Calculated properties

Compound & Space group & Case & Functional & Remark & Result \\
\hline
RuSi & P63/mmc & - & LDA & doubtful & ⟨v$_F$⟩ 2.323 10⁵ m/s \\
MoPtGa & Cmmm & on the lattice of MoPtAl & GGA-PBEsol & - & density of states within about 0.2 eV of the Fermi energy 0.547 states/eV per atom \\
monoclinic C$_4$Se$_6$ & P2$_1$/c & pressurized to 2 GPa & HSE06+D3(BJ) & - & theoretical minimum direct band gap 1.706 eV \\
hexagonal Zn$_3$Ga$_2$RuLa$_3$ & P$\bar{6}$2m & - & r²SCAN+SOC & - & density of states within about 0.2 eV of the Fermi energy 0.824 states/eV per atom \\
tetragonal Cr$_4$ScC$_4$ & I4/m & - & vdW-DF-cx & - & density of states within about 0.2 eV of the Fermi energy 0.776 states/eV per atom \\
WTiCo8Al2 & P3m1 & - & PET-OMat-S (machine-learned potential) & - & polycrystalline shear modulus in the Voigt-Reuss-Hill approximation 73.44 GPa; aggregate Young's modulus Y (VRH) 193.5 GPa; single-crystal elastic constant C11 297.5 GPa; single-crystal elastic constant C12 127.8 GPa; single-crystal elastic constant C13 108.0 GPa; single-crystal elastic constant C33 306.4 GPa \\
rhombohedral cadmium metastannate & R32 & - & GGA-PBEsol & - & m$_e$* 0.15 m_0 \\
monoclinic C$_6$H$_{15}$N$_3$O$_7$ & P2$_1$ & pressurized to 3 GPa & DSH & - & theoretical minimum direct band gap 8.425 eV \\
triclinic FeS$_6$F$_2$ & P$\bar{1}$ & magnetic moments reversed on every other (010) plane & r²SCAN0 & - & total magnetic moment per atom 0.00 μB per atom \\
trigonal Ga$_2$PSb & P3m1 & - & GGA-PBEsol & - & polycrystalline shear modulus in the Voigt-Reuss-Hill approximation 35.25 GPa; aggregate Young's modulus Y (VRH) 89.12 GPa; single-crystal elastic constant C11 111.0 GPa; single-crystal elastic constant C12 44.50 GPa; single-crystal elastic constant C13 28.32 GPa; single-crystal elastic constant C33 142.9 GPa \\
monoclinic Ta$_2$Zr$_2$C$_3$ & C2/m & pressurized to 4.5 GPa & SevenNet-0 (machine-learned potential) & - & average volume per atom 13.4 A^3/atom \\
monoclinic GaSr$_2$Te$_4$ & P2$_1$/m & - & r²SCAN & - & formation energy from the elements -1.24 eV atom⁻¹ \\
Y2FeC & Immm & no spin & GGA-PBEsol & - & reflectance R at λ = 589 nm 45.65 %; refractive index at 589 nm 1.981; 589 nm extinction coefficient 2.386; refractive index at 193 nm 1.369; 193 nm extinction coefficient 1.431 \\
cubic Ag$_3$LaO$_4$ & Pm$\bar{3}$n & - & SevenNet-0 (machine-learned potential) & - & formation energy from the elements -1.13 eV atom⁻¹ \\
orthorhombic AuCuAg$_{12}$ & Cmmm & -0.5% uniaxial strain parallel to [100] & EAM (force field) & - & average volume per atom 16.7 A^3/atom \\
AuTl & Pnma & - & r²SCAN & - & formation energy from the elements -0.05 eV atom⁻¹ \\
GdCuAl4Ge2 & R-3m & - & r²SCAN & - & formation energy from the elements -0.41 eV atom⁻¹ \\
trigonal discandium carbide & P$\bar{3}$m1 & pressurized to 16 GPa & GGA-PBEsol & - & reflectance R at λ = 589 nm 37.96 %; refractive index at 589 nm 2.576; refractive index at 193 nm 1.749; 193 nm extinction coefficient 1.451 \\
BiScCl6 & R-3 & - & r²SCAN & - & Debye characteristic temperature from elastic data 234.8 K \\
BaMgAsF & P4/nmm & - & HSE & - & theoretical minimum direct band gap 2.239 eV \\
Ga3AlSe2S2 & P3m1 & +2.4% uniaxial strain along [1-100] & PBEsol+D3(BJ) & - & theoretical minimum direct band gap 1.366 eV \\
tetragonal Ir$_2$TiSc & P4/mmm & - & r²SCAN & - & average volume per atom 15.9 A^3/atom \\
Al6AsN5 & P31m & - & r²SCAN & - & polycrystalline shear modulus in the Voigt-Reuss-Hill approximation 104.5 GPa; aggregate Young's modulus Y (VRH) 261.2 GPa; single-crystal elastic constant C11 322.2 GPa; single-crystal elastic constant C12 115.6 GPa; single-crystal elastic constant C13 86.86 GPa \\
orthorhombic copper metasilicate & Pmma & - & r²SCAN+D3(BJ) & not the ground state; doubtful & hole effective mass (harmonic mean over directions) 2.156 m_0 \\